Compound	Space group	Theory	Result
Zn3Rh4W	#123	r2SCAN meta-GGA	calculated band gap in the presence of spin-orbit coupling 0.00 eV
AuAsSe	#14	r²SCAN with spin–orbit coupling	spin splitting of the valence band 0.00 meV; valence-band spin-splitting coefficient α 0.00 eV Å; conduction-band spin splitting Δ_c 0.00 meV; CB spin-splitting coefficient α 0.00 eV Å